Crystal	Symmetry	Case	Theory	Remark	Result
C<sub>4</sub>Cr<sub>4</sub>Lu	I4/m, No. 87	-	SevenNet-0 (machine-learned potential)	without LO-TO splitting	highest phonon wavenumber at q = 0 (without LO–TO splitting) 678 cm-1
Br<sub>5</sub>Rb<sub>2</sub>V	I4mm, No. 107	-	WC	-	spin polarization ratio near the Fermi energy 100 %; largest local spin magnetic moment μ<sub>spin</sub> 1.828 Bohr magnetons
PPbRb	P6<sub>3</sub>mc, No. 186	same cell size and shape as RbPbAs	HSE06 hybrid DFT	-	CBM effective mass 0.36 m₀
FLuO<sub>3</sub>Se	P-1, No. 2	(001) plane strained biaxially by -1.5%	PBE0	-	calculated E<sub>g</sub> 6.52 eV